Q: What does B3LYP-D4/C-PCM with no outer waters give for aqueous [Co(C4H4NO2)(H2O)5]⁺ (octahedral, quartet, ligand bound by 1 amide N; ligand, in any protonation state: succinimidate)?
A: The bond length from Co to the ligand's amide N is 2.119 Å, the shortest bond distance between cobalt and an aqua ligand is 2.121 Å and the greatest cobalt–oxygen bond length to an aqua ligand is 2.159 Å.

Q: What does B3LYP-D4/C-PCM with no outer waters give for the [Co(H2NSO3)(H2O)5]⁺ cation in water (octahedral, quartet, ligand bound by 1 amide N; ligand, in any protonation state: sulfamate)?
A: The bond length from Co to the ligand's amide N is 2.218 Å and the distance between cobalt and the coordinated water oxygen is 2.121 Å.